First-principles data

DFT (r2SCAN) gives H at an interstitial site complexed with substitutional Bi in germanium (Ge) (expt. lattice, Q = 0) (remark: such values missed their lab check; one k-point can split like atoms by about 0.3 eV) a Ge 2p XPS binding energy shift from the pristine host (initial-state approximation, one atom 0.7 Å away from the defect center) of -0.46 eV, an initial-state Ge 2p core-level shift (CLS) in binding energy vs. pristine bulk, mean over 3 atoms 2.5 Å from the defect centre of -0.11 eV, an initial-state Ge 2p core-level shift (CLS) in binding energy vs. pristine bulk, mean over 3 atoms 4.0 Å from the defect centre of -0.09 eV, an initial-state Ge 2p core-level shift (CLS) in binding energy vs. pristine bulk, mean over 3 atoms 4.3 Å from the defect centre of 0.00 eV, an initial-state Ge 2p core-level shift (CLS) in binding energy vs. pristine bulk, mean over 3 atoms 4.6 Å from the defect centre of 0.00 eV and a Ge 2p XPS binding energy shift from the pristine host (initial-state approximation, one atom 4.8 Å away from the defect center) of 0.01 eV.
DFT (r2SCAN) gives Sb on Ge's site next to a vacancy of Ge in rutile GeO2 (P42/mnm) (charge -3) (remark: such values missed their lab check) a Ge 2p XPS binding energy shift from the pristine host (initial-state approximation, one atom 4.0 Å away from the defect center) of -1.62 eV, an initial-state Ge 2p core-level shift (CLS) in binding energy vs. pristine bulk, mean over 2 atoms 4.1 Å from the defect centre of -1.19 eV and a Ge 2p XPS binding energy shift from the pristine host (initial-state approximation, one atom 4.4 Å away from the defect center) of -0.44 eV.